Simulation summary

Within DFT-LDA, orthorhombic BTe (Fmm2) (+3.38% shear strain between [010] and [100]) is found to have a computed bandgap of 1.26 eV.